{"compound": "Si–Ge bond cleavage in SiH3-GeH3 (a cluster model of SiGe) by HF2⁻ in aqueous solution", "system": "3 extra explicit H2O, [etchant] = 1 M, associative pathway", "method": "LC-ωPBE-D3(BJ)/SMD//B3LYP-D4", "remark": "this method missed its lab check; no saddle was found, so a constrained structure stands in for it", "G_rel(TS2) at 25 °C (Si–Ge bond rupture, isolated reactants = 0) [kJ mol⁻¹]": 92.6}
{"compound": "Sn–O bond cleavage in Sn(OH)2F-OSn(OH)3 (a cluster model of SnO2) by OH⁻ in aqueous solution", "system": "3 extra explicit H2O, [etchant] = 1 M, hydrolysis pathway", "method": "LC-ωPBE-D3(BJ)/SMD//B3LYP-D4", "remark": "this method missed its lab check; includes the metal's uptake of water; the metal may hold too few waters; forms with a further bridge, which can be much lower, were left out", "reactant-complex free energy at 25 °C, referenced to the free reactants [kJ mol⁻¹]": -147.7, "free energy change from the separate reactants to the Sn-O bond-breaking transition state at 25 °C [kJ mol⁻¹]": -100.4, "G(product complex) − G(separated reactants) at 25 °C [kJ mol⁻¹]": -126.6}
{"compound": "CH3CH2C* dissociation to CH3CHC* + H* at the (111) surface of rhodium", "method": "rev-vdW-DF2", "remark": "this method missed its lab check", "energy barrier for the surface reaction from the adsorbed initial state [eV]": 0.76}
{"compound": "3C-SiC", "space_group": "F-43m", "system": "S on C's site, charge +2, no free-carrier scattering, 1e20 defects/cm³", "method": "HSE06 (partly with r2SCAN force constants) + T-matrix and Boltzmann transport", "remark": "the same calculation in r2SCAN missed its lab check on dopants that give free carriers; the defect's scattering is probably a little low; may not be converged in the phonon mesh", "phonon thermal conductivity at room temperature with defect-induced force-constant changes but no mass difference [W m-1 K-1]": 387}
{"compound": "CH3F(a) → CH3(a) + F(a) on the Si-terminated (111) face of NiSi2", "method": "rev-vdW-DF2", "remark": "this method missed its lab check; a structure isn't fully relaxed", "energy barrier for the surface reaction from the adsorbed initial state [eV]": 0.64, "apparent activation energy relative to the gas-phase reactant [eV]": 0.47}
{"compound": "dissociative attachment process e + RuO2F2 → F + RuO2F⁻ in the gas phase", "method": "ωB97M-V//ωB97X-D3(BJ)", "remark": "not checked against measurements", "thermochemical threshold E_th(0 K) [eV]": -0.15}
{"compound": "non-crystalline Ga-Zn oxide of metal composition Ga:Zn = 5:1", "system": "O atom (bonded to 3 Ga; 3.93 Å from the defect) at an O vacancy holding two H (charge +2; as one H on metal and a hydroxyl; the missing O was bonded to 2 Ga and 2 Zn; nearest metals Ga at 1.8 Å, Zn at 2.2 Å, Ga at 2.3 Å, Zn at 2.5 Å and Ga at 3.2 Å)", "method": "HSE06 on r2SCAN geometries", "remark": "such values missed their lab check; a learned potential made the glass", "C_Q (e²qQ/h) of ¹⁷O [MHz]": 4.54}
{"compound": "non-crystalline In-Ga oxide of metal composition In:Ga = 1:2", "system": "In atom (neighbours O at 2.12, 2.12, 2.13, 2.17, 2.39 and 2.47 Å; nearest metal Ga at 3.19 Å; 4.44 Å from the defect) at an O vacancy (charge +1; the missing O was bonded to 3 Ga; nearest metals Ga at 1.6 Å, Ga at 1.9 Å, Ga at 2.2 Å, In at 3.2 Å and Ga at 3.7 Å)", "method": "LAK on r2SCAN geometries", "remark": "a learned potential made the glass; this form is never the stable one in HSE06", "s-orbital spin population in the atom's PAW sphere [electrons]": 0.005, "atomic p spin population (PAW sphere) [electrons]": 0.003, "atomic d spin population ρ_d within the PAW radius [electrons]": 0.001}
{"compound": "Ir(111) (clean surface)", "system": "surface Ir atom (bonded to 9 Ir, and to Mo of the adsorbate; 0.1 Å above the adsorbate-free surface's top heavy atom) beside reacted MoOCl4 (split into Cl3MoO (on Ir) and Cl (on Ir)), surface coverage 0.98 nm⁻²", "method": "RPBE ΔSCF on r2SCAN+rVV10 geometries", "remark": "its lab check passed, but had no case like this; other products may be lower", "iridium 4f7/2 electron binding energy below the Fermi level after calibration against a single experimental peak [eV]": 60.68, "ΔE_B(Ir 4f7/2) relative to the substrate line [eV]": -0.13}
{"compound": "amorphous HfO2 surface with OH at an areal density of 6.7 nm⁻²", "system": "surface O atom (bonded to 3 Hf; 3.9 Å below the adsorbate-free surface's top heavy atom) beside reacted MoOCl4 (split into Cl3MoO (on O) and Cl (on Hf)), surface coverage 0.84 nm⁻²", "method": "r2SCAN on r2SCAN+rVV10 geometries", "remark": "one small patch, and a learned potential made the glass; other products may be lower", "Bader effective charge of oxygen in the ground state [e]": -1.27, "final-state Bader charge of O, including the core-hole charge [e]": -0.78}
{"compound": "surface reaction SiClOCH(CH2N(CH3)2)(CH3)(ads) → SiOCH(CH2N(CH3)2)(CH3)(ads) + Cl(ads) on δ-Ni2Si(100) (Ni termination, b < a < c setting)", "method": "RPBE//rev-vdW-DF2", "remark": "the barrier may be far too high, as the path may not begin at the reactant's lowest pose", "energy barrier for the surface reaction from the adsorbed initial state [eV]": 0.58}
{"compound": "amorphous SiO2 of ordinary density, built by bond switching", "system": "one He atom, at one cell's bottleneck, in a ring of 7 Si and 7 O atoms, centred 2.44 Å from the nearest atom of the undisturbed glass, closest contact He to O 2.47 Å, at the transition state", "method": "r2SCAN+rVV10", "remark": "the glass is a bond-switching model", "ω_harm of the guest (highest mode, fixed host) [cm-1]": 330, "2nd highest harmonic frequency of the guest (host atoms fixed) [cm-1]": 250}
{"compound": "uncharged aqueous species [MoO(NH3)(OH)3(H2O)]", "system": "distorted octahedral, S = 1/2", "method": "B3LYP-D4/C-PCM with no outer waters", "Mo-NH3 coordination bond length [Å]": 2.235, "Mo–O_oxo distance [Å]": 1.693, "minimum Mo–OH bond distance [Å]": 1.957, "maximum Mo–OH bond distance [Å]": 1.979, "r(Mo–O_water) [Å]": 2.486}
{"compound": "amorphous multicomponent oxide with In, Ga and Zn cations in a mole ratio of 4:2:3", "system": "In atom (bonded to 5 O; 3.73 Å from the defect) at an O vacancy holding one H (charge +1; as H on metal; the missing O was bonded to 1 In, 1 Ga and 2 Zn; nearest metals Zn at 1.8 Å, Zn at 2.1 Å, In at 2.5 Å, Ga at 2.9 Å and Zn at 3.4 Å)", "method": "r²SCAN", "remark": "such values missed their lab check, which had only other elements; a learned potential made the glass", "QCC C_Q for In-115 [MHz]": 206, "asymmetry parameter of the nuclear quadrupole interaction": 0.21}
{"compound": "amorphous InGaZnO4 of low density (5.24 g/cm³)", "system": "In atom (with a share of the trapped electrons; neighbours O at 2.09, 2.18, 2.19 and 2.19 Å; nearest metal In at 2.86 Å; 2.59 Å from the defect) at interstitial H (charge -1; as a hydroxyl; nearest metals In at 2.6 Å, Zn at 2.6 Å, Ga at 3.0 Å, Ga at 3.0 Å and Ga at 3.1 Å)", "method": "LAK on r2SCAN geometries", "remark": "such values missed their lab check, which had only other elements; a learned potential made the glass; metals trap two of the electrons, and in HSE06 such forms are almost never as stable as charge +1", "QCC C_Q for In-115 [MHz]": 124, "asymmetry parameter of the nuclear quadrupole interaction": 0.08}
{"compound": "gas-phase dissociative ionization e⁻ + NbO(OMe) → NbO⁺ + OCH3 + 2 e⁻", "method": "B2GP-PLYP-D3(BJ)//ωB97X-D3(BJ)", "remark": "not checked against measurements", "thermochemical threshold E_th(0 K) [eV]": 11.37}
{"compound": "TiN(100) (clean surface)", "system": "HfCl4 adsorbed on a full inhibitor layer of butanal (bound by butanal → C4H7O* + ½ H2; 5.6 per nm²), 1.78 nm² surface unit cell, gas-phase pressure of 10 Pa", "method": "transition-state theory on optB88-vdW//r2SCAN+rVV10", "remark": "not checked against measurements; with estimated vibrations", "log10(θ) at adsorption-desorption equilibrium for the intact molecule, 250 °C, reactions ignored": -7.9}
{"compound": "single molybdenum adatom on Ru(0001) whose surface layer is a quarter Pt", "method": "transition-state theory on PBEsol with r2SCAN+rVV10's prefactor", "remark": "not checked against measurements; the added element's arrangement is assumed", "per-path rate constant for hopping in the lowest-barrier direction at 25 °C [s⁻¹]": 9.5e-08, "per-path rate constant for hopping in the lowest-barrier direction at 100 °C [s⁻¹]": 0.00075, "per-path rate constant for hopping in the lowest-barrier direction at 250 °C [s⁻¹]": 21, "per-path rate constant for hopping in the lowest-barrier direction at 400 °C [s⁻¹]": 6000}
{"compound": "amorphous Al2O3 with 7.2 OH per nm²", "system": "HfI4 adsorbed, 1.11 nm² cell", "method": "r2SCAN+rVV10", "remark": "not checked against measurements; includes a surface proton's move; one patch of a glass that a learned potential made; the slab has a lower form", "adsorption energy for molecular (undissociated) adsorption, negative if favourable [eV]": -2.39}
{"compound": "gaseous PH2Br", "method": "PBE0-D3(BJ)", "dipole moment [D]": 1.38, "E(HOMO) [eV]": -7.57, "calculated E_gap (HOMO-LUMO) [eV]": 6.04, "E_ZPE [kJ mol⁻¹]": 47.4, "S°_298 [J/(mol K)]": 268, "harmonic IR peak position of the most intense band [cm-1]": 2404}
{"compound": "cubic aluminium", "space_group": "Fm-3m", "system": "(111) cleavage through a layer of substitutional Zn on Al sites, zinc sheet concentration 3.63/nm², equivalent to 1 in every 4 primitive planar cells, neutral supercell, split at an interlayer distance of 2.30 Å and then relaxed, Zn on the exposed face", "method": "r²SCAN", "net Bader charge of zinc [e]": -0.44, "minimum Zn-Al distance [Å]": 2.821, "vertical position of Zn with respect to the outermost host atom (positive outward) [Å]": -0.01}
{"compound": "regular Si-Si bond with added F near the interface of SiO2 on Si(001)", "system": "in the amorphous SiO2, 0.2 Å away from interface 2", "method": "r²SCAN", "remark": "one site in one model; the passivant doesn't stay bonded at the defect; not checked against measurements", "E_bind of F (isolated-atom reference, positive = stable against loss of the atom), same charge 0 with and without the atom [eV]": 3.64, "E_bind (isolated F atom reference, E_F = E_V + E_g/2 of Si, > 0 if bound) [eV]": 3.76, "energy required to remove F as a free atom with E_F at the bottom of the Si conduction band [eV]": 4.14}
{"compound": "O-vacancy defect near the interface of an amorphous Al2O3 film on amorphous In3GaZn2O8", "system": "2.6 Å into the amorphous In3GaZn2O8 from interface 1, total charge 0, reaction: the O vacancy + H2 → 2 H on its cations", "method": "HISS", "remark": "one path at one site in one model; not checked against measurements", "saddle-point energy relative to the neutral site and H2 at infinite separation [eV]": 1.40, "energy change from the isolated neutral site and gaseous H2 to the final state [eV]": 0.23}
{"compound": "gaseous TaClBr", "system": "name: bromochlorotantalum", "method": "B2GP-PLYP-D3(BJ)//ωB97X-D3(BJ)", "remark": "not checked against measurements; a ground state's spin is unsure", "vertical ionization energy [eV]": 7.89, "adiabatic ionisation potential (AIP) [eV]": 7.60, "vertical electron affinity [eV]": 1.56, "adiabatic electron affinity [eV]": 1.59, "vertical detachment energy of the anion [eV]": 1.64}